Simulation summary

SnSi4C5 (space group #156), +4.5% uniaxial strain along [11-20], other dimensions held / rSCAN / hole mass (harmonic mean over directions) 0.588 m_e
Ag3AsS3 (space group R3c), -1.2% biaxial strain in the (0001) plane / TPSS / hole mass (harmonic mean over directions) 0.557 m_e
SnSiSe4 (space group #5) / SCAN / hole mass (harmonic mean over directions) 1.036 m_e
YBa2NbO6 (space group #123) / r²SCAN (remark: doubtful) / hole mass (harmonic mean over directions) 0.722 m_e
Ge5Si (space group #44) / GGA-PBEsol / hole mass (harmonic mean over directions) 0.061 m_e
KNa4AuSb2 (space group R-3m) / r²SCAN / hole mass (harmonic mean over directions) 0.406 m_e
Ge4S3Se5 (space group #5), -2% biaxial strain in the (001) plane / LDA / hole mass (harmonic mean over directions) 0.382 m_e / energy relative to the unstrained cell 4.741 meV/atom / mean in-plane stress, positive in tension -1.589 GPa
Ge3Si3N8 (space group R3) / GGA-PBEsol (remark: doubtful) / hole mass (harmonic mean over directions) 1.478 m_e
beta-SiBr4, +1.5% biaxial strain in the (100) plane / LDA / hole mass (harmonic mean over directions) 2.103 m_e
orthorhombic SiS2 (space group Ibam), -2.25% uniaxial strain along [010] / PBE+D3 / hole mass (harmonic mean over directions) 1.553 m_e / energy relative to the unstrained cell 0.282 meV/atom / uniaxial stress, positive in tension -0.157 GPa
TlI, sheet, +2% biaxial strain in its plane / LDA / hole mass (harmonic mean over directions) 0.282 m_e / energy relative to the unstrained cell 5.179 meV/atom / mean in-plane stress, positive in tension 0.696 N/m
CdZnGa4O8 (space group #12) / PBE+D3(BJ) (remark: doubtful) / hole mass (harmonic mean over directions) 1.640 m_e
SnGeSb4S8 (space group #166) / rVV10 (remark: doubtful) / hole mass (harmonic mean over directions) 0.498 m_e
ZnSiO3 (space group #62) / GGA-PBEsol / hole mass (harmonic mean over directions) 1.971 m_e / shear modulus (Hill average) 147.0 GPa / Young's modulus (Hill average) 372.0 GPa / energy relative to the Cm structure -99.33 meV/atom / Poisson's ratio (Hill average) 0.265
YCl3, 2D form, -0.75% biaxial strain in its plane / GGA-PBE / hole mass (harmonic mean over directions) 1.562 m_e / energy relative to the unstrained cell 0.703 meV/atom / mean in-plane stress, positive in tension -0.195 N/m
SrCaZr2O6 (space group #123) / LAK (remark: doubtful) / hole mass (harmonic mean over directions) 1.322 m_e